{"formula": "amorphous In-Zn oxide (In:Zn = 1:5)", "case": "O atom (bonded to 1 In and 2 Zn at 1.92 to 2.06 Å), defect-free, quenched sample 4", "xc": "r2SCAN meta-GGA", "remark": "such values missed their lab check; a learned potential made the glass", "C_Q(¹⁷O) [MHz]": 4.99, "η (EFG)": 0.69}
{"formula": "amorphous oxide with a metal composition of In:Ga:Zn = 4:1:1", "case": "O atom (bonded to 3 In; 2.77 Å from the defect) at an O vacancy with one H 2.6 Å away (charge -1; as H on metal; the missing O was bonded to 3 In and 1 Zn; the metals nearest to the vacant site are Ga at 1.7 Å, In at 1.7 Å, In at 2.5 Å, In at 2.9 Å and Zn at 3.2 Å)", "xc": "r2SCAN meta-GGA", "remark": "such values missed their lab check; a learned potential made the glass; metals trap two of the electrons, and in HSE06 such forms are almost never as stable as charge +1; the sign means little, as η is near 1", "C_Q(¹⁷O) [MHz]": 3.19, "η (EFG)": 0.99}
{"formula": "In-Zn-O in the amorphous phase (In:Zn at. ratio 1:1)", "case": "O atom (bonded to 1 In and 3 Zn; 3.32 Å from the defect) at an O vacancy (charge +2; the missing O was bonded to 2 In and 2 Zn; nearest metals In at 2.1 Å, In at 2.2 Å, Zn at 2.4 Å, Zn at 2.7 Å and Zn at 3.3 Å)", "xc": "LAK on r2SCAN geometries", "remark": "such values missed their lab check; a learned potential made the glass", "C_Q(¹⁷O) [MHz]": 2.82}
{"formula": "amorphous oxide with a metal composition of In:Ga:Zn = 1:2:1", "case": "O atom (bonded to 2 Ga and 1 Zn; 2.74 Å from the defect) at an O vacancy holding one H (charge -1; as H on metal; the missing O was bonded to 1 In and 2 Zn; nearest metals Zn at 1.7 Å, Zn at 1.9 Å, In at 2.3 Å, Ga at 3.3 Å and Ga at 3.7 Å)", "xc": "LAK on r2SCAN geometries", "remark": "such values missed their lab check; a learned potential made the glass; metals trap two of the electrons, and in HSE06 such forms are almost never as stable as charge +1", "C_Q(¹⁷O) [MHz]": 3.69}
{"formula": "In-Ga-O in the amorphous phase (In:Ga at. ratio 1:2)", "case": "O atom (bonded to 2 In and 1 Ga; 3.38 Å from the defect) at an O vacancy holding two H (charge +2; as one H on metal and a hydroxyl; the missing O was bonded to 2 In and 1 Ga; nearest metals Ga at 1.9 Å, In at 2.3 Å, In at 2.4 Å, In at 3.4 Å and Ga at 3.5 Å)", "xc": "LAK on r2SCAN geometries", "remark": "such values missed their lab check; a learned potential made the glass; includes a lasting rearrangement of the glass", "C_Q(¹⁷O) [MHz]": 6.03}
{"formula": "In-Ga-O in the amorphous phase (In:Ga at. ratio 1:5)", "case": "O atom (bonded to 3 Ga; 3.03 Å from the defect) at an O vacancy (charge 0; the missing O was bonded to 1 In and 2 Ga; nearest metals Ga at 1.5 Å, Ga at 1.7 Å, In at 2.2 Å, Ga at 3.5 Å and Ga at 3.6 Å)", "xc": "r2SCAN meta-GGA", "remark": "such values missed their lab check; a learned potential made the glass", "C_Q(¹⁷O) [MHz]": 5.19, "η (EFG)": 0.39}
{"formula": "Ga-Zn-O in the amorphous phase (Ga:Zn at. ratio 5:1)", "case": "O atom (bonded to 2 Ga and 1 Zn; 3.15 Å from the defect) at interstitial H (charge +1; as a hydroxyl; nearest metals Ga at 2.3 Å, Zn at 2.4 Å, Zn at 2.8 Å, Ga at 3.0 Å and Ga at 3.3 Å)", "xc": "LAK on r2SCAN geometries", "remark": "such values missed their lab check; a learned potential made the glass", "C_Q(¹⁷O) [MHz]": 5.06}
{"formula": "In-Ga-O in the amorphous phase (In:Ga at. ratio 1:1)", "case": "O atom (bonded to 2 In and 1 Ga; 3.29 Å from the defect) at an O vacancy (charge 0; the missing O was bonded to 3 In and 1 Ga; nearest metals Ga at 1.6 Å, In at 2.1 Å, In at 2.6 Å, In at 2.6 Å and Ga at 3.6 Å)", "xc": "HSE06 on r2SCAN geometries", "remark": "such values missed their lab check; a learned potential made the glass", "C_Q(¹⁷O) [MHz]": 1.95}
{"formula": "In-Ga-O in the amorphous phase (In:Ga at. ratio 2:1)", "case": "O atom (bonded to 3 In and 1 Ga; 3.12 Å from the defect) at interstitial H (charge +1; as a hydroxyl; nearest metals In at 2.3 Å, Ga at 2.4 Å, Ga at 2.7 Å, In at 3.0 Å and In at 3.2 Å)", "xc": "HSE06 on r2SCAN geometries", "remark": "such values missed their lab check; a learned potential made the glass; the sign means little, as η is near 1", "C_Q(¹⁷O) [MHz]": 2.33}
{"formula": "amorphous oxide with a metal composition of In:Ga:Zn = 1:4:1", "case": "O atom (of a hydroxyl; neighbours In at 2.08 Å (which has 5 O), Ga at 2.13 Å (5 O), In at 2.36 Å (6 O); H at 0.965 Å; 0.97 Å from the defect) at interstitial H (charge -1; as a hydroxyl; nearest metals Ga at 2.5 Å, Ga at 2.7 Å, In at 2.7 Å, In at 2.7 Å and Zn at 2.8 Å)", "xc": "r2SCAN meta-GGA", "remark": "such values missed their lab check; a learned potential made the glass; metals trap two of the electrons, and in HSE06 such forms are almost never as stable as charge +1; includes a lasting rearrangement of the glass", "C_Q(¹⁷O) [MHz]": -6.44, "η (EFG)": 0.63}
{"formula": "In-Zn-O in the amorphous phase (In:Zn at. ratio 5:1)", "case": "O atom (bonded to 4 In at 2.10 to 2.33 Å), defect-free, melt-quenched sample 4", "xc": "HSE06 on r2SCAN geometries", "remark": "such values missed their lab check; a learned potential made the glass", "C_Q(¹⁷O) [MHz]": 1.79}
{"formula": "amorphous oxide with a metal composition of In:Ga:Zn = 3:2:1", "case": "O atom (bonded to 3 In and 1 Ga; 2.80 Å from the defect) at an O vacancy with two H 2.1 and 4.1 Å away (charge +2; as one H on metal and a hydroxyl; the missing O was bonded to 1 In and 2 Ga; the metals nearest to the vacant site are Ga at 2.4 Å, In at 2.5 Å, Ga at 2.6 Å, In at 3.2 Å and In at 3.3 Å)", "xc": "HSE06 on r2SCAN geometries", "remark": "such values missed their lab check; a learned potential made the glass; the sign means little, as η is near 1", "C_Q(¹⁷O) [MHz]": -1.48}
{"formula": "In-Ga-O in the amorphous phase (In:Ga at. ratio 3:1)", "case": "O atom (bonded to 3 In and 1 Ga at 1.92 to 2.49 Å), defect-free, melt-quenched sample 8", "xc": "r2SCAN meta-GGA", "remark": "such values missed their lab check; a learned potential made the glass", "C_Q(¹⁷O) [MHz]": 2.70, "η (EFG)": 0.83}
{"formula": "amorphous InGaZnO₄ quenched at 3 K/ps", "case": "O atom (bonded to 2 In and 2 Zn; 2.86 Å from the defect) at an O vacancy with one H 2.1 Å away (charge -1; as H on metal; the missing O was bonded to 2 In, 1 Ga and 1 Zn; the metals nearest to the vacant site are In at 1.3 Å, In at 2.1 Å, Ga at 2.3 Å, Zn at 2.7 Å and Ga at 3.4 Å)", "xc": "HSE06 on r2SCAN geometries", "remark": "such values missed their lab check; a learned potential made the glass; metals trap two of the electrons, and in HSE06 such forms are almost never as stable as charge +1", "C_Q(¹⁷O) [MHz]": 3.31}
{"formula": "amorphous In-Ga-Zn oxide (In:Ga:Zn = 1:3:6)", "case": "O atom (bonded to 1 Ga and 3 Zn; 3.14 Å from the defect) at an O vacancy holding two H (charge 0; as two H on metals; the missing O was bonded to 4 Zn; nearest metals Zn at 1.8 Å, Zn at 2.1 Å, Zn at 2.4 Å, Zn at 2.8 Å and Ga at 3.4 Å)", "xc": "HSE06 on r2SCAN geometries", "remark": "such values missed their lab check; a learned potential made the glass", "C_Q(¹⁷O) [MHz]": -1.07}
{"formula": "amorphous oxide with a metal composition of In:Ga:Zn = 5:1:6", "case": "O atom (bonded to 2 In, 1 Ga and 1 Zn; 2.94 Å from the defect) at interstitial H (charge +1; as a hydroxyl; nearest metals In at 2.5 Å, In at 2.6 Å, In at 2.7 Å, Ga at 2.7 Å and Zn at 3.0 Å)", "xc": "LAK on r2SCAN geometries", "remark": "such values missed their lab check; a learned potential made the glass; the sign means little, as η is near 1", "C_Q(¹⁷O) [MHz]": 2.61}
{"formula": "Ga-Zn-O in the amorphous phase (Ga:Zn at. ratio 2:1)", "case": "O atom (bonded to 2 Ga and 1 Zn; 3.63 Å from the defect) at an O vacancy (charge 0; the missing O was bonded to 2 Ga and 1 Zn; nearest metals Ga at 1.5 Å, Ga at 1.7 Å, Zn at 2.6 Å, Zn at 3.2 Å and Ga at 3.6 Å)", "xc": "HSE06 on r2SCAN geometries", "remark": "such values missed their lab check; a learned potential made the glass", "C_Q(¹⁷O) [MHz]": 5.97}
{"formula": "amorphous In-Ga-Zn oxide (In:Ga:Zn = 5:1:3)", "case": "O atom (bonded to 3 In and 1 Zn; 3.77 Å from the defect) at an O vacancy with one H 3.8 Å away (charge -1; as H on metal; the missing O was bonded to 1 Ga and 2 Zn; the metals nearest to the vacant site are In at 1.6 Å, In at 1.8 Å, Zn at 1.9 Å, Zn at 3.5 Å and In at 3.6 Å)", "xc": "r2SCAN meta-GGA", "remark": "such values missed their lab check; a learned potential made the glass; it may ionize in a larger cell; metals trap two of the electrons, and in HSE06 such forms are almost never as stable as charge +1", "C_Q(¹⁷O) [MHz]": 1.22, "η (EFG)": 0.05}
{"formula": "amorphous oxide with a metal composition of In:Ga:Zn = 1:1:4", "case": "O atom (bonded to 1 Ga and 3 Zn at 1.79 to 2.43 Å), defect-free, melt-quenched sample 5", "xc": "r2SCAN meta-GGA", "remark": "such values missed their lab check; a learned potential made the glass", "C_Q(¹⁷O) [MHz]": 3.70, "η (EFG)": 0.56}
{"formula": "amorphous oxide with a metal composition of In:Ga:Zn = 2:1:2", "case": "O atom (bonded to 1 In, 1 Ga and 1 Zn; to 2 In, 1 Ga and 1 Zn without the defect; 3.13 Å from the defect) at interstitial H (charge -1; as a hydroxyl; nearest metals Zn at 2.6 Å, Zn at 2.7 Å, In at 2.7 Å, Ga at 3.0 Å and Zn at 3.2 Å)", "xc": "r2SCAN meta-GGA", "remark": "such values missed their lab check; a learned potential made the glass; it may ionize in a larger cell; metals trap two of the electrons, and in HSE06 such forms are almost never as stable as charge +1; includes a lasting rearrangement of the glass", "C_Q(¹⁷O) [MHz]": 3.40, "η (EFG)": 0.88}
{"formula": "amorphous oxide with a metal composition of In:Ga:Zn = 3:1:2", "case": "O atom (bonded to 1 In, 2 Ga and 1 Zn; 3.99 Å from the defect) at interstitial H (charge +1; as a hydroxyl; nearest metals In at 2.4 Å, In at 2.4 Å, Ga at 2.4 Å, Zn at 2.6 Å and Zn at 3.2 Å)", "xc": "LAK on r2SCAN geometries", "remark": "such values missed their lab check; a learned potential made the glass", "C_Q(¹⁷O) [MHz]": -2.60}
{"formula": "amorphous Ga-Zn oxide (Ga:Zn = 1:5)", "case": "O atom (bonded to 1 Ga and 3 Zn at 1.90 to 2.36 Å), defect-free, quenched sample 4", "xc": "r2SCAN meta-GGA", "remark": "such values missed their lab check; a learned potential made the glass", "C_Q(¹⁷O) [MHz]": -2.73, "η (EFG)": 0.86}
{"formula": "a-Ga₂O₃", "case": "O atom (bonded to 3 Ga; 2.95 Å from the defect) at interstitial H (charge +1; as a hydroxyl; nearest metals Ga at 2.4 Å, Ga at 2.4 Å, Ga at 2.6 Å, Ga at 2.7 Å and Ga at 3.4 Å)", "xc": "r2SCAN meta-GGA", "remark": "such values missed their lab check; a learned potential made the glass", "C_Q(¹⁷O) [MHz]": 6.22, "η (EFG)": 0.30}
{"formula": "amorphous oxide with a metal composition of In:Ga:Zn = 2:1:3", "case": "O atom (neighbours Zn at 1.85 Å (which has 4 O), Zn at 1.94 Å (5 O), In at 2.16 Å (4 O); 3.3 Å from the defect) at an O vacancy holding one H (charge -1; as H on metal; the missing O was bonded to 3 In; nearest metals In at 2.1 Å, In at 2.6 Å, In at 2.6 Å, Ga at 2.6 Å and Ga at 3.1 Å)", "xc": "LAK on r2SCAN geometries", "remark": "such values missed their lab check; a learned potential made the glass; the structure isn't a minimum in HSE06; it may ionize in a larger cell; metals trap two of the electrons, and in HSE06 such forms are almost never as stable as charge +1", "C_Q(¹⁷O) [MHz]": 3.79, "η (EFG)": 0.78}
{"formula": "amorphous In-Ga-Zn oxide (In:Ga:Zn = 2:1:1)", "case": "O atom (bonded to 1 In, 1 Ga and 2 Zn at 1.95 to 2.17 Å), defect-free, quenched sample 8", "xc": "r2SCAN meta-GGA", "remark": "such values missed their lab check; a learned potential made the glass", "C_Q(¹⁷O) [MHz]": 3.15, "η (EFG)": 0.58}
{"formula": "amorphous oxide with a metal composition of In:Ga:Zn = 4:2:3", "case": "O atom (bonded to 3 In; 2.90 Å from the defect) at an O vacancy with one H 2.8 Å away (charge -1; as H on metal; the missing O was bonded to 3 In; the metals nearest to the vacant site are In at 1.9 Å, In at 2.0 Å, In at 2.5 Å, In at 3.1 Å and In at 3.2 Å)", "xc": "HSE06 on r2SCAN geometries", "remark": "such values missed their lab check; a learned potential made the glass; metals trap two of the electrons, and in HSE06 such forms are almost never as stable as charge +1", "C_Q(¹⁷O) [MHz]": 5.53}
{"formula": "amorphous oxide with a metal composition of In:Ga:Zn = 2:3:1", "case": "O atom (bonded to 3 In and 1 Zn; to 2 In and 1 Zn without the defect; 3.21 Å from the defect) at an O vacancy (charge +2; the missing O was bonded to 2 In and 2 Zn; nearest metals In at 1.8 Å, Zn at 2.0 Å, Zn at 2.3 Å, In at 3.0 Å and Ga at 3.3 Å)", "xc": "r2SCAN meta-GGA", "remark": "such values missed their lab check; a learned potential made the glass", "C_Q(¹⁷O) [MHz]": 1.65, "η (EFG)": 0.62}
{"formula": "amorphous In-Ga-Zn oxide (In:Ga:Zn = 3:1:1)", "case": "O atom (bonded to 4 In at 2.15 to 2.34 Å), defect-free, quenched sample 6", "xc": "r2SCAN meta-GGA", "remark": "such values missed their lab check; a learned potential made the glass", "C_Q(¹⁷O) [MHz]": 3.78, "η (EFG)": 0.43}
{"formula": "amorphous Ga-Zn oxide (Ga:Zn = 1:2)", "case": "O atom (bonded to 4 Zn at 1.94 to 1.99 Å), defect-free, quenched sample 7", "xc": "r2SCAN meta-GGA", "remark": "such values missed their lab check; a learned potential made the glass", "C_Q(¹⁷O) [MHz]": 1.28, "η (EFG)": 0.64}
{"formula": "In-Zn-O in the amorphous phase (In:Zn at. ratio 1:2)", "case": "O atom (bonded to 2 In and 2 Zn; 3.62 Å from the defect) at an O vacancy holding one H (charge -1; as H on metal; the missing O was bonded to 3 In and 2 Zn; nearest metals In at 1.8 Å, Zn at 2.1 Å, In at 2.3 Å, In at 2.8 Å and Zn at 2.9 Å)", "xc": "LAK on r2SCAN geometries", "remark": "such values missed their lab check; a learned potential made the glass; it may ionize in a larger cell; metals trap two of the electrons, and in HSE06 such forms are almost never as stable as charge +1", "C_Q(¹⁷O) [MHz]": 1.25}
{"formula": "amorphous In-Zn oxide (In:Zn = 2:1)", "case": "O atom (bonded to 2 In and 1 Zn; to 2 In and 2 Zn without the defect; 3.13 Å from the defect) at an O vacancy holding one H (charge +1; as H on metal; the missing O was bonded to 3 In; nearest metals In at 1.7 Å, In at 2.0 Å, In at 3.3 Å, Zn at 3.5 Å and In at 3.6 Å)", "xc": "LAK on r2SCAN geometries", "remark": "such values missed their lab check; a learned potential made the glass; includes a lasting rearrangement of the glass", "C_Q(¹⁷O) [MHz]": 3.57}
{"formula": "Ga-Zn-O in the amorphous phase (Ga:Zn at. ratio 1:1)", "case": "O atom (bonded to 1 Ga and 2 Zn; 3.07 Å from the defect) at an O vacancy (charge 0; the missing O was bonded to 1 Ga and 2 Zn; nearest metals Ga at 1.5 Å, Zn at 1.6 Å, Zn at 1.8 Å, Zn at 2.9 Å and Zn at 3.8 Å)", "xc": "HSE06 on r2SCAN geometries", "remark": "such values missed their lab check; a learned potential made the glass", "C_Q(¹⁷O) [MHz]": 5.04}